First-principles data

[RPBE//rev-vdW-DF2] cyclo[CH(SiI₂)CHCHCHCH](ad) → C5H5(ad) + SiI₂(ad) step on the Si termination of C49-TiSi₂(021) (unit cell with a < c < b) (remark: not checked against measurements; an adsorbate has partly split): reaction energy E_rxn, non-interacting separate adsorbates = -0.39 eV
[r2SCAN+rVV10] a-HfO₂ (6.7 OH/nm²), full inhibitor layer of trimethoxy(propyl)silane (bound by Si(nPr)(OMe)3 + H* → SiC5H13O2* + CH4O), 1.19 nm² cell, 2.5 molecules per nm² (remark: one patch of a glass that a learned potential made): slab highest occupied molecular orbital (HOMO) energy, E − E_vac = -5.12 eV, conduction band minimum of the slab relative to vacuum = -0.83 eV
[r2SCAN] amorphous Ga-Zn oxide (Ga:Zn = 5:1), 60 Ga atoms, defect-free, quenched sample 2 (remark: not checked against measurements; a learned potential made the glass): mean initial-state Ga 1s BE shift of the 39 atoms with 4 O nearest neighbors (vs. the overall Ga mean) = 0.02 eV, mean initial-state Ga 1s BE shift of the 21 atoms with 5 O nearest neighbors (vs. the overall Ga mean) = -0.04 eV
[r2SCAN] (109)[010] symmetric tilt grain boundary in C11b WSi₂: minimum Si-Si internuclear distance = 2.27 Å, minimum Si-W internuclear distance = 2.34 Å, minimum W-W internuclear distance = 3.09 Å
[r2SCAN] elemental ruthenium [P6₃/mmc], cleavage fracture on a (0001) plane decorated with Sc_Ru substitutional defects, 3.95 Sc per nm² or 1 per 4 primitive cells of the plane, neutral cell, cut between atomic planes 2.13 Å apart (remark: this method missed its lab check): relaxed ΔW_sep per Sc atom (bulk-to-surface E_seg, negative if embrittling) = -1.18 eV, relaxed (W_sep − W_sep,pure)/W_sep,pure = -13.0 %
[HSE06-D3(BJ)//r2SCAN+rVV10] α-cristobalite SiO2(101) with 4.9 single silanols per nm², reaction O-Hf(C5H5)(NMe2)2* + O3 → O-Hf(NMe2)2(C5H5O3)* (oxidant's insertion; following O-H* + HfCp(NMe2)3 → O-Hf(C5H5)(NMe2)2* + HNMe2; the grafted Hf is bonded to one O of the surface), 1.63 nm² cell (remark: not checked against measurements; a lower path may exist; a spin crossing wasn't calculated; one determinant describes ozone poorly): transition state energy with respect to the isolated reactants = 0.21 eV, activation energy of the reverse reaction = 1.03 eV
[optB88-vdW//rev-vdW-DF2] Ti₃B₄ [Immm] (remark: not checked against measurements): Gibbs formation energy at 200 °C, harmonic phonons = -0.915 eV per atom, Gibbs formation energy at 300 °C, harmonic phonons = -0.911 eV per atom, Gibbs formation energy at 400 °C, harmonic phonons = -0.906 eV per atom
[PBEsol ΔSCF on r2SCAN+rVV10 geometries] bare Mo(110), C atom (bonded to 2 C, and to 3 Mo of the surface; one of 2 alike) of intact adsorbed 3-hexyne, coverage 0.89 per nm² (remark: not checked against measurements): core-level C 1s binding-energy shift (relative to C bonded to 2 C in gaseous hexyne, after adding the adsorbate-free surface's work function) = -1.11 eV